## Cd2Bi in Fmmm
PBE results
remark: doubtful
Fermi-surface average of v_F: 9.589 10⁵ m/s

## ZrN (zirconium nitride) in No. 194
AM05 results
remark: doubtful
Fermi-surface average of v_F: 4.778 10⁵ m/s

## LaReZn2 in No. 123
RPBE results
Fermi-surface average of v_F: 3.168 10⁵ m/s

## PbSiGe2 in P3m1, -0.75% biaxial strain in the (0001) plane
r²SCAN results
remark: doubtful
Fermi-surface average of v_F: 4.454 10⁵ m/s

## GaInNSb in No. 156
PBE+D3 results
remark: doubtful
Fermi-surface average of v_F: 4.353 10⁵ m/s

## alpha-tantalum hemicarbide in No. 164, +1% (0001) biaxial strain
MS2 results
remark: doubtful
Fermi-surface average of v_F: 4.251 10⁵ m/s

## O2PdSr in No. 123, in the unit cell of BaPdO2
PBE results
Fermi-surface average of v_F: 2.242 10⁵ m/s
G_VRH: 32.27 GPa
E_VRH: 82.74 GPa
elastic stiffness c11: 160.2 GPa
elastic stiffness c12: 99.79 GPa
elastic stiffness c13: 7.63 GPa

## In3Na in No. 221
WC+SOC results
remark: doubtful
Fermi-surface average of v_F: 9.925 10⁵ m/s

## L11 PtCu in R-3m
PBE results
Fermi-surface average of v_F: 7.351 10⁵ m/s

## Cu3In in No. 164
LDA results
Fermi-surface average of v_F: 8.591 10⁵ m/s

## Ru2TaTi in No. 123
r²SCAN results
Fermi-surface average of v_F: 3.499 10⁵ m/s

## CoCu2Ti in No. 47
RPBE results
Fermi-surface average of v_F: 3.240 10⁵ m/s
spin polarisation near the Fermi level: -18.16 %
maximum local spin moment: 0.694 μB